{"compound": "AuAgS4", "space_group": "P2/c", "method": "r²SCAN", "E_above_hull [meV per atom]": 14, "cohesive energy [eV atom⁻¹]": 3.09, "crystal density [g/cc]": 5.73, "DFT+SOC formation energy [eV atom⁻¹]": -0.074}
{"compound": "IrFeMnTa", "space_group": "F-43m", "method": "r²SCAN", "CIE L*": 80, "redness (a*)": -2, "CIELAB b* (+ yellow, − blue)": 3, "CIELAB chroma": 3}
{"compound": "Ca2Rh12Si7", "space_group": "P-3", "method": "r²SCAN", "ρλ figure of merit along the worst transport axis [×10⁻¹⁶ Ω m²]": 26.1}
{"compound": "Pt2PdSr2", "space_group": "C2/c", "method": "r²SCAN", "ε_2^inter(0.5 eV)": 33, "ε_2^inter(0.75 eV)": 27, "ε_2^inter(1 eV)": 21, "ε_2^inter(1.25 eV)": 18, "ε_2^inter(1.5 eV)": 17, "ε_2^inter(2 eV)": 15}
{"compound": "V3NaO6", "space_group": "P-1", "method": "r2SCAN+U", "⟨q_Bader⟩(Na) [e]": 0.88, "⟨q_Bader⟩(V) [e]": 2.12, "⟨q_Bader⟩(O) [e]": -1.20}
{"compound": "Fe2CrBr8", "space_group": "Cm", "method": "r2SCAN+U+rVV10", "splitting between the top valence band and the next same-spin band [eV]": 0.09}
{"compound": "LuKRb2Cl6", "space_group": "Fm-3m", "method": "r2SCAN+rVV10", "energy separation between the two highest valence bands [eV]": 0.00}
{"compound": "CaCl2", "space_group": "Pbcn", "method": "r2SCAN+rVV10 shifted to the HSE06 gap", "refractive index n along [100] at λ = 589 nm": 1.68, "index of refraction along b at a wavelength of 589 nm": 1.69, "refractive index for 589 nm light polarised parallel to the c-axis": 1.70, "measured": "CaCl2 (Pnnm): refractive index = 1.52 (at 589 nm, 298 K); CaCl2 (hydrophilite, Pnnm): refractive index = 1.605 (at 589 nm)"}
{"compound": "AlPd3Sr2Si4", "space_group": "P-4m2", "method": "r²SCAN", "ħω_p (intraband, unscreened) [eV]": 4.86, "minimum Drude plasma frequency over polarization directions [eV]": 3.22, "lowest bulk plasmon energy [eV]": 14.85, "localized surface plasmon resonance quality factor −ε_1/ε_2 at 633 nm": 0.60, "total solar absorptance of an opaque surface [%]": 39, "visible light transmittance of a 10 nm film [%]": 44}
{"compound": "ordered BaIn0.5Al0.5", "space_group": "Amm2", "method": "r²SCAN", "electric field gradient (EFG) V_zz at indium nuclei [×10²¹ V/m²]": -5.15, "asymmetry parameter η of the In EFG tensor": 0.14, "size of the In NMR quadrupolar coupling C_Q [MHz]": 96.2, "In NQR frequency ν_NQR (highest line) [MHz]": 16.0, "electric field gradient (EFG) V_zz at aluminum nuclei [×10²¹ V/m²]": -1.79, "asymmetry parameter η of the Al EFG tensor": 0.05}
{"compound": "InCu5", "space_group": "C2/m", "method": "r²SCAN", "real part of the dielectric constant at a wavelength of 633 nm": -12, "optical dielectric constant (imaginary part, 633 nm)": 2.7}
{"compound": "NaYSe2O6", "space_group": "Pna2_1", "method": "r²SCAN", "electric field gradient (EFG) V_zz at sodium nuclei [×10²¹ V/m²]": 1.02, "asymmetry parameter η of the Na EFG tensor": 0.69, "size of the Na NMR quadrupolar coupling C_Q [MHz]": 2.57, "Na NQR frequency ν_NQR (highest line) [MHz]": 1.38, "electric field gradient (EFG) V_zz at yttrium nuclei [×10²¹ V/m²]": -3.77, "asymmetry parameter η of the Y EFG tensor": 0.93}